## Ta3VO10 (Pm), -0.75% biaxial strain in the (100) plane
PBEsol results
remark: doubtful
smallest first-neighbour distance of tantalum: 1.833 Å

## YTaO₄ (P2₁)
PBEsol results
smallest first-neighbour distance of tantalum: 1.969 Å
d_max from Ta to its first coordination shell: 2.147 Å